Calculated properties

We ran r2SCAN+D3(BJ) on triclinic C14H30Cl2N4O8 [P1] (external pressure of 2 GPa) and found that its min. optical phonon freq. at Γ (imag. as negative) is 40.72 cm-1.
When tetragonal CsNbO3 [P4mm] is calculated with DFT (PBEsol), the min. optical phonon freq. at Γ (imag. as negative) is 88.65 cm-1, the average high-frequency dielectric constant is 4.315, the static refractive index n(0) averaged over directions is 2.077 and the signed birefringence (nε − nω) is -0.297.
When rhombohedral Zr2WTi2C5 [R3m] is calculated with PET-OMat-S (machine-learned potential), the min. optical phonon freq. at Γ (imag. as negative) is 77.45 cm-1.
We ran PET-OMat-S (machine-learned potential) on orthorhombic Lu2InSi2 [Immm] and found that its min. optical phonon freq. at Γ (imag. as negative) is 76.09 cm-1.
We ran MACE-MPA-0 (machine-learned potential) on P2Ir2O7 [Fd-3m] and found that its min. optical phonon freq. at Γ (imag. as negative) is -417.5 cm-1.
We ran DFT (PBEsol) on tetragonal ordered Ga0.2Al0.8Sb0.4As0.6 [I-4m2] and found that its min. optical phonon freq. at Γ (imag. as negative) is 48.01 cm-1.
We ran PET-OMat-S (machine-learned potential) on orthorhombic Hf2ZrMoN2 [Amm2] and found that its min. optical phonon freq. at Γ (imag. as negative) is -32.01 cm-1.
We ran HSE06 hybrid DFT on orthorhombic ZrTiCu [Cmmm] and found that its min. optical phonon freq. at Γ (imag. as negative) is 79.93 cm-1.